{"compound": "KRbZnSe2", "space_group": "Ima2, #46", "method": "AM05", "excess enthalpy over a mechanical mixture of Ibam K2ZnSe2 and Ibam Rb2ZnSe2 [meV atom⁻¹]": 3.048}